| crystal | case | functional | remark | result |
|---|---|---|---|---|
| a-SiCN:H (21 at.% H, Si<sub>46</sub>N<sub>32</sub>C<sub>26</sub>H<sub>28</sub>) | reaction Si-H + HBr → Si-Br + H2 of one molecule with one Si-H bond, at one 1.49 Å bond picked for a low transition state, with the attacked Si bonded to H at 1.49, N at 1.81, C at 1.94 and C at 2.13 Å, and the leaving H to 1 Si, at the transition state | r2SCAN+rVV10 | the glass is a bond-switching model; the highest of 2 saddles | imaginary frequency ν‡ with the rest of the glass network frozen 27 cm^-1; Si···H separation of the attacked centre and the leaving atom 2.90 Å; Si(attacked)–Br(molecule) distance 3.59 Å; distance between the attacking molecule's bromine and the transferring hydrogen 2.59 Å; distance of the transferred hydrogen atom from the leaving hydrogen atom 0.76 Å |
| silicon-rich hydrogenated amorphous silicon nitride (SiN:H) with 13% H (modelled as Si52N56H16) | reaction Si-Si + NH3 → Si-NH2 + H-Si of one molecule with one Si-Si bond, at one 2.6 Å bond picked for a low transition state, with the attacked Si bonded to 2 N and 2 Si, and the leaving Si to 1 N and 3 Si at angles of 109°, 112° and 126° to the bond, at the transition state | r2SCAN+rVV10 | the glass is a bond-switching model; a higher saddle may lie on the way | imaginary frequency ν‡ with the rest of the glass network frozen 1141 cm^-1; Si–Si distance between the attacked center and the leaving atom 3.22 Å; Si(attacked)–N(molecule) distance 1.83 Å; distance between the attacking molecule's nitrogen and the transferring hydrogen 1.27 Å; distance between the leaving Si and the transferred H 1.76 Å |
| amorphous SiBCN with 8% H (modelled as Si28B24N54C8H10) | reaction B-C + CH3OH → B-OCH3 + H-C of one molecule with one B-C bond, at one 1.6 Å bond picked as typical, with the attacked B bonded to 2 N and 1 C, and the leaving C to 4 B at angles of 108°, 118° and 119° to the bond, at the transition state | r2SCAN+rVV10 | the glass is a bond-switching model | imaginary frequency ν‡ with the rest of the glass network frozen 663 cm^-1; B···C separation of the attacked centre and the leaving atom 1.86 Å; B(attacked)–O(molecule) distance 1.63 Å; distance between the attacking molecule's oxygen and the transferring hydrogen 1.32 Å; distance between the leaving C and the transferred H 1.25 Å |
| phosphosilicate glass with one P to eight Si (modelled as Si32P4O74) | reaction P=O + H2 → P(H)-OH of one molecule with one P=O bond, at one 1.45 Å bond picked for a low transition state, with the attacked P bonded to 4 O, and the double bond's O to 1 P, at the transition state | r2SCAN+rVV10 | the glass is a bond-switching model; other bonds change too; the highest of 2 saddles; a higher saddle may lie on the way | imaginary frequency ν‡ with the rest of the glass network frozen 322 cm^-1; distance between the attacked P and the O of the double bond 1.51 Å; P–H distance (attacked atom to the molecule's attacking atom) 2.52 Å; distance between the attacking H of the molecule and the transferred H 1.03 Å; O–H separation, O of the double bond to the transferred H 1.18 Å |